r2SCAN predicts that wz-Al0.67Sc0.33N with a cation-site La concentration of 8.33% ((0001) film, biaxial strain ε = +2%, one Al28Sc16La4N48 quasirandom cell, lowest-lying unconstrained +P to −P path found, 48 f.u.) (remark: not checked against measurements) has an energy barrier for polarization reversal of 45.8 meV per formula unit.
HSE06 (partly with r2SCAN force constants) + T-matrix and Boltzmann transport predicts that F on O's site in β-Ga2O3 (C2/m) (threefold (two octahedral Ga neighbors) O site, charge +1, no free-carrier scattering, 1e20 defects/cm³) (remark: the same calculation in r2SCAN missed its lab check on dopants that give free carriers; the defect's scattering is probably a little low) has an average defect scattering rate of 1.5 THz phonons from the force-constant difference alone of 0.57 ns⁻¹, an average defect scattering rate of 2 THz phonons from the force-constant difference alone of 2.7 ns⁻¹, an average defect scattering rate of 3 THz phonons from the force-constant difference alone of 17 ns⁻¹, an average defect scattering rate of 4 THz phonons from the force-constant difference alone of 33 ns⁻¹ and an average defect scattering rate of 6 THz phonons from the force-constant difference alone of 41 ns⁻¹.
ωB97M(2)//PBE0-D3(BJ) gives the gas-phase reaction [GaHCl2]2 → 2 GaHCl2 (remark: not checked against measurements) a 298 K dissociation enthalpy of 98.4 kJ/mol.
RPBE predicts that Ta_6 cluster on the clean Ti-terminated TiN(111) surface (no chemical reaction with the support) (remark: the same calculation in r2SCAN+rVV10 missed its lab check; a larger cell may hold a lower, longer shape; the slab's magnetism may be an artefact) has an energy of the heaped or upright form less the flat-lying form of -0.42 eV.
r2SCAN predicts that a defect pair of an interstitial hydrogen atom and a strontium vacancy defect in tetragonal TiSrO3 (I4/mcm, #140) (in the q = -1 charge state) has a Bader charge of one O atom 1.7 Å from the defect center of -1.36 e, an average Bader charge of 4 O atoms 2.7 Å from the defect center of -1.27 e, a Bader charge of one O atom 2.8 Å from the defect center of -1.26 e, a Bader charge of one O atom 2.9 Å from the defect center of -1.27 e, an average Bader charge of 2 Ti atoms 3.0 Å from the defect center of 2.28 e and an average Bader charge of 4 O atoms 3.2 Å from the defect center of -1.26 e.
LC-ωPBE-D3(BJ)/SMD//B3LYP-D4 predicts that aqueous-phase rupture of the Zr–N linkage in ZrF3-NHZr(OH)3, a molecular model of surface-oxidised zirconium nitride, by H2O2 whose O–O bond stays unbroken (microsolvated by 3 extra waters, 1 mol/L etchant, metal binds the entering ligand first) (remark: this method missed its lab check; the change with temperature is unreliable; the metal has fewer neighbors than in many solids, so may react far more easily than its film; the metal may hold too few waters; ωB97M-V's barriers on metals are below measured ones; forms with a further bridge, which can be much lower, were left out) has a per-bond log10 TST rate (rate in s⁻¹) for 1 M etchant at T = 80 °C of 4.9.
rev-vdW-DF2 predicts that Ru(C2H5)Cp(CO)2 adsorbed on Ru(0001) precovered with 7.5 H per nm² (1.59 nm² surface supercell) has a shortest bond from adsorbate Ru to surface Ru of 2.80 Å, a minimum adsorbate–surface C–Ru distance of 2.10 Å, a minimum adsorbate–surface O–Ru distance of 2.14 Å, a longest ruthenium-carbon bond length in the adsorbate of 2.37 Å, a largest C-C bond length inside the adsorbate of 1.51 Å and an internal C-O bond length of the adsorbate of 1.26 Å.
a collision-limit estimate on ωB97M-V//PBE0-D3(BJ) predicts that the gas-phase reaction Zr(NMe2)(OH)3 → Zr(NMe2)(OH)2 + OH (remark: not checked against measurements) has an upper bound on log10(k∞/s⁻¹) at 200 °C of -40.3, an upper bound on log10(k∞/s⁻¹) at 300 °C of -30.4 and an upper bound on log10(k∞/s⁻¹) at 400 °C of -23.4.
r2SCAN (VASP) gives substitutional O on the Si site at the (111) intrinsic stacking fault in Si (Fd-3m, #227) (in the q = 0 charge state) a relaxation volume Ω_rel in the bulk-like region distant from the fault of -11.9 Å^3.
scalar-relativistic PBE0 gives a free pair of neutral beryllium and lutetium atoms (lowest state found, impact parameter b = 0, vs. E_cm) (remark: not checked against measurements) a distance of closest approach at 1000 eV of 0.3813 Å and a distance of closest approach at 3000 eV of 0.2442 Å.
r2SCAN predicts that an interstitial hydrogen atom in Ti2CN (I4_1/amd, #141) (most stable position, H coordination: 1 C, H source: H2(g)) (remark: not checked against measurements) has an energy of solution ΔE_sol (ZPE not included) of 1.65 eV and a ZPE-corrected solution energy of 1.82 eV.
scalar-relativistic MP2 predicts that a free pair of neutral magnesium and potassium atoms (lowest-lying state found, measured from the free-atom dissociation limit) (remark: not checked against measurements) has an interatomic potential at 0.125 Å of 11416.2 eV, an interatomic potential at 0.15 Å of 8346.3 eV, an interatomic potential at 0.2 Å of 4831.6 eV, an interatomic potential at 0.25 Å of 3034.4 eV, an interatomic potential at 0.3 Å of 2048.0 eV and an interatomic potential at 0.35 Å of 1470.9 eV.
RPBE//r2SCAN+rVV10 gives the removal of one surface atom as SCl2(g) on MoS2 nanosheet one layer thick, carrying 11.5 Cl adatoms per square nanometre (surface unit cell of 1.40 nm²) (remark: not checked against measurements; a rebuilt layer, which a real surface needn't reach; an upper bound) an energy cost of removal at the easiest site found, with any ligands abstracted from the surface of -0.11 eV.
LAK on r2SCAN geometries predicts that a Zn atom (bonded to 5 O; 2.27 Å from the defect) at an O vacancy holding two H (charge 0; as two H on metals; the missing O was bonded to 3 In and 1 Zn; nearest metals In at 2.1 Å, In at 2.2 Å, Zn at 2.3 Å, In at 3.1 Å and In at 3.2 Å) in amorphous InGaZnO_x (In/Ga/Zn molar ratio 10/1/1) (remark: such values missed their lab check; a learned potential made the glass) has a zinc-67 quadrupolar coupling C_Q of 20.8 MHz.
transition-state theory on r2SCAN+rVV10 gives a single Mo adatom on Cu(110) under 1.5% of biaxial tension (remark: not checked against measurements; the adatom is metastable, as it's lower once it enters or rearranges the surface; the prefactor is assumed, and may be tenfold off) an exchange rate per path with a surface atom at 25 °C of 9e+07 s⁻¹, an exchange rate per path with a surface atom at 100 °C of 6.4e+08 s⁻¹, an exchange rate per path with a surface atom at 250 °C of 5.9e+09 s⁻¹ and an exchange rate per path with a surface atom at 400 °C of 2e+10 s⁻¹.
LDA gives sphalerite-structure Al0.75Sc0.25N:B (4.17 at.% of cations) (zero pressure, one Al34Sc12B2N48 SQS) (remark: not checked against measurements) an a-axis lattice constant of 4.427 Å.
PBEsol gives single-layer In2S3 with an α-In2Se3-type structure (in a form with sixfold metals and the middle anion moved along a lattice vector, on the polar form's lattice) (remark: not checked against measurements) an energy measured from that of the polar configuration of -27.46 meV per 5-atom cell.
harmonic transition-state theory on RPBE//rev-vdW-DF2 gives dissociation of adsorbed I2 into 2 I adatoms on the Si-terminated NbSi2(10-12) surface (remark: the saddle is mainly another motion than the bond's breaking) a log10(k_1/s⁻¹), forward step, T = 200 °C of 10.6, a log10(k_1/s⁻¹), forward step, T = 300 °C of 10.9, a log10(k_1/s⁻¹), forward step, T = 400 °C of 11.1, a log10 of the backward rate constant in site⁻¹ s⁻¹ at 300 °C and unit coverages of -8.1 and a log10 of the reactive uptake coefficient per gas-surface collision at T = 300 °C of -2.3.
transition-state theory on RPBE//r2SCAN+rVV10 gives the reaction SiH2Cl* → SiHCl* + H* (decomposition of an adsorbed fragment; the group's H moves to a surface Ge atom that is bonded to its site, and its Si atom bonds to a surface Ge atom that is bonded to its site) at neighbouring atoms of two dimers in one row (Ge-SiH2Cl and Ge-Cl) on otherwise bare Ge(001)-(2×1) (surface cell area 2.56 nm²) (remark: r2SCAN+rVV10 missed its lab check on barriers; a state with two lone dangling bonds may have a lower, spin-polarized form) a log10 k_IS→TS (k in s⁻¹, IS = start of the path) at 300 °C of 6.1, a log10 k_IS→TS (k in s⁻¹, IS = start of the path) at 400 °C of 7.1 and a log10 k_IS→TS (k in s⁻¹, IS = start of the path) at 500 °C of 7.8.
r2SCAN+rVV10 predicts that monoclinic HfO2(-111) bearing 2.3 terminal and 2.3 bridging OH groups per nm², after uptake of 3.1 HF per nm² (surface unit cell of 1.31 nm²) has a shift of the vacuum level from the unmodified surface, relative to the potential deep in the slab of 0.03 eV.
scalar-relativistic PBE0 gives a free pair of neutral nickel and palladium atoms (lowest state found, classical two-body scattering using the repulsive portion of V(R), COM collision energy) (remark: not checked against measurements) a transport cross section at 100 eV of 3.98 Å², a transport cross section at 300 eV of 2.52 Å², a transport cross section at 1000 eV of 1.40 Å² and a transport cross section at 3000 eV of 0.768 Å².
r2SCAN-D4/SMD//B3LYP-D4 gives the formation of GeH2F(GeH3) and H2 from HF and GeH3(GeH3) in aqueous solution (undissociated solutes at 1 mol L⁻¹ in pure water, no explicit solvent molecules) (remark: checked against only a few measurements; the continuum hydrates HF too weakly) a Δ_rG(25 °C) of -34.0 kJ/mol.
r2SCAN+rVV10//rev-vdW-DF2 predicts that NO-covered Mo(110) (1.12 nm² surface supercell) has a ΔE_ads per adsorbate (mean, 14.3 nm^-2, negative = exothermic) of -2.65 eV and a ΔE_ads per adsorbate (mean, 17.8 nm^-2, negative = exothermic) of -2.13 eV.
DD-PBE0 on HSE06 geometries gives a defect pair of silicon-site magnesium and silicon-site boron in low quartz (SiO2) (charge -2, spin 1/2, about C1 symmetry, nucleus: O with 1 B at 1.45 Å and 1 Si at 1.59 Å, 2.3 Å from the atom with the most spin) an a_iso(¹⁷O) of -19.6 MHz, an axial component of the ¹⁷O hyperfine tensor, (A∥ − A_iso)/2 of -7.75 MHz, an e²qQ/h for ¹⁷O of -6.02 MHz and a Voronoi atomic spin population ρ of 0.039 electrons.